Bis(ethylbenzene)molybdenum adsorbed on a full inhibitor layer of trimethoxy(propyl)silane (bound by Si(nPr)(OMe)3 + H* → SiC5H13O2* + CH4O; 2.8 per nm²) on amorphous SiO2 with 4.1 OH per nm² (1.45 nm² cell) was studied in transition-state theory on r2SCAN+rVV10 (remark: not checked against measurements; one patch of a glass that a learned potential made; the slab has a lower form; with estimated vibrations), where its Arrhenius desorption activation energy of the intact molecule at 250 °C equals 0.61 eV, its lg(A/s⁻¹) for desorption of the undissociated molecule, T = 250 °C equals 18.4, its lg(k_des/s⁻¹), molecular desorption, T = 150 °C equals 11.2 and its lg(k_des/s⁻¹), molecular desorption, T = 250 °C equals 12.6.
Within transition-state theory on ωB97M-V//r2SCAN+rVV10, tetrakis(ethylmethylamido)hafnium adsorbed on a full inhibitor layer of acetylacetone (enol) (bound by Hacac + NH2* → C5H7O2* + NH3; 3.4 per nm²), less one molecule per cell, on amorphous Si3N4 surface with 4.3 NH2 nm⁻² and 4.3 NH nm⁻² (supercell area of 1.16 nm²) (remark: not checked against measurements; crowded by its periodic images; one patch of a glass that a learned potential made; the slab has a lower form; with estimated vibrations) is found to have an Arrhenius desorption activation energy of the intact molecule at 250 °C of 1.18 eV, a lg(k_des/s⁻¹), molecular desorption, T = 150 °C of 7.8, a lg(k_des/s⁻¹), molecular desorption, T = 250 °C of 10.5 and a lg(k_des/s⁻¹), molecular desorption, T = 350 °C of 12.4.